Simulation summary

Crystal & Method & Decimal logarithm of the specific contact resistivity in ohm cm² \\
\hline
P for Si in the film (site 12, with 7 Ti and 1 Si as neighbours) at a contact of amorphous Ti0.50Si0.50 on Si, wide sample 1 & a tunnelling model on r²SCAN (our DFT code, unrelaxed) & -9.36 \\
substitutional Sb on Si site 1 of plane 4, with 4 Si nearest neighbors, in sample 14 of an amorphous Ti$_{0.50}$Si$_{0.50}$ contact to Si & a tunnelling model on HSE06+SOC & -9.45 \\
Al substituting for Ge in plane 2 at the interface of amorphous Ti$_{0.33}$(Si,Ge)0.67 on Si$_{0.5}$Ge$_{0.5}$ (site 4, with 1 Ti, 3 Ge and 1 Si neighbors, sample 4) & a tunnelling model on r²SCAN (our DFT code, on VASP's structure) & -9.17 \\
S for Si in plane 2 (site 4, with 2 Ti and 4 Si as neighbours) at a contact of amorphous Ti0.50Si0.50 on Si, sample 6 & a tunnelling model on r²SCAN (VASP, relaxed) & -9.43 \\
substitutional In on Si site 4 of plane 2, with 4 Si nearest neighbors, in sample 24 of an amorphous Ti$_{0.50}$Si$_{0.50}$ contact to Si & a tunnelling model on HSE06+SOC & -9.12 \\
carbon dopant replacing silicon at film site 2, next to 3 Ni and 2 Si atoms, in sample 3 of an amorphous Ni$_{0.50}$Si$_{0.50}$ contact to silicon & a tunnelling model on HSE06+SOC & -8.56 \\
selenium dopant replacing silicon at film site 8, next to 8 Ti and 1 Si atoms, in sample 7 of an amorphous Ti$_{0.50}$Si$_{0.50}$ contact to silicon & a tunnelling model on r²SCAN (VASP, relaxed) & -9.20 \\
substitutional B on Si site 2 of plane 3, with 4 Si nearest neighbors, in sample 26 of an amorphous Ti$_{0.50}$Si$_{0.50}$ contact to Si & a tunnelling model on HSE06+SOC & -8.69 \\